Computed values

A Br-for-Te substitution in Ga2S2Te (No. 109) (1 in 6) was studied in HSE06, where its energy of substitution equals 0.83 eV.
Within PBEsol, a Br-for-Se substitution (site 2 of 3) in Sn3HfS5Se3 (No. 8) (1 in 6) is found to have an energy of substitution of -0.67 eV.
A Sb-for-Ge substitution in pyrochlore Lu2Ge2O7 (No. 227) (1 in 8) was studied in PET-OMat-S (machine-learned potential), where its energy of substitution equals 1.36 eV.
A Hf-for-Zr substitution (15-fold site) in AlZr3S (No. 63) (1 in 18) was studied in TM (remark: doubtful: it includes the strain energy of another functional's geometry), where its energy of substitution equals 0.25 eV.
An In-for-Cd substitution (next to 1 S, 1 Se and 2 Te) in ordered CdS0.25Se0.5Te0.25 (No. 28) (1 in 16) was studied in HSE06, where its energy of substitution equals 1.11 eV.
A Cu-for-Cr substitution in IrCr2 (No. 227) (1 in 16) was studied in PET-OMat-S (machine-learned potential), where its energy of substitution equals 0.99 eV.
An Al-for-Ti substitution in Ti3Se4 (No. 176) (1 in 12) was studied in r2SCAN, where its energy of substitution equals 2.00 eV.
A Ge-for-S substitution in famatinite (Cu3SbS4) (1 in 16) was studied in r2SCAN+D3(BJ), where its energy of substitution equals 1.77 eV.
Within r2SCAN+D3(BJ), Bi substituting for Se (site 1 of 2) in 3R-NbSe2 (R3m) (1 in 32) (remark: doubtful: the cells may differ in a second way, such as a distortion that only some of them made, so their differences needn't come from the stated change) is found to have an energy of substitution of 1.71 eV.
Ge substituting for Ga (site 4 of 4) in Ga4Al2PSb5 (P3m1) (1 in 12) was studied in r2SCAN, where its energy of substitution equals 1.30 eV.
A Sn-for-Ga substitution (site 3 of 3) in Ga8AgMg2 (No. 65) (1 in 24) was studied in SOGGA (remark: doubtful: it includes the strain energy of another functional's geometry), where its energy of substitution equals 0.09 eV.
A Tl-for-In substitution in ordered CuIn0.5Al0.5Se2 (No. 121) (1 in 4) was studied in r2SCAN, where its energy of substitution equals 1.07 eV.